Computed values

We ran DD-RSH-CAM on a Sr substitutional on Mo (Sr_Mo) in 2H-MoSe2 (remark: this charge state isn't settled) and found that its distance from the Sr atom to its nearest neighbour, Se (charge -3) is 2.78 Å and its displacement of the Sr atom from the lattice site (charge -3) is 0.01 Å.